DFT results

Formula, Space group, System, experiment, Theory, Result
β-CdH2O2, -, "(0001) biaxial strain, ε = -0.8%", "unstrained CdH2O2 (P-3m1): refractive index 1.802 (at 589 nm, in the basal plane)", PBEsol+D3(BJ), mean electronic relative permittivity 3.650; long-wavelength refractive index (mean over directions) 1.911; birefringence (extraordinary less ordinary index) -0.211
ZrNb5N6, R32, -, -, DFT-LDA, formation energy -1.66 eV per atom